When MgHgZn2Te4 (P3m1, #156) is calculated with HSE06, the formation energy is -0.62 eV per atom. When MgPt2Ni (I4/mmm) is calculated with r²SCAN+rVV10 (remark: doubtful: it includes the strain energy of another functional's geometry), the formation energy is -0.47 eV per atom.